DFT results

r2SCAN molecular dynamics run on fluorinated monoclinic HfO2(-111) with 18.3 F per nm², after 2.3 exchanges per nm² of O for 2 F, one impact of a neutral 25 eV Ar atom, incident along the surface normal, on a trajectory passing 1.32 Å from the F atom 1.0 Å above the top and 0.56 Å from the Hf atom 0.5 Å below the top, substrate at 0 K (remark: the total energy wasn't well conserved; one trajectory, not a mean) finished: highest single-atom oxygen recoil energy in the target = 0.57 eV, highest single-atom hafnium recoil energy in the target = 3.86 eV, highest single-atom fluorine recoil energy in the target = 5.66 eV
r2SCAN molecular dynamics run on rearranged form of amorphous SiO2 with F, one impact of a neutral 5 eV Cl atom, incident along the normal, on a line that passes 0.56 Å from F 1.4 Å below the top and 0.92 Å from Si 2.3 Å below the top, slab at 0 K (remark: the total energy wasn't well conserved; one trajectory, not a mean; a learned potential made the glass) finished: highest single-atom oxygen recoil energy in the target = 0.34 eV, highest single-atom silicon recoil energy in the target = 0.48 eV, highest single-atom fluorine recoil energy in the target = 2.77 eV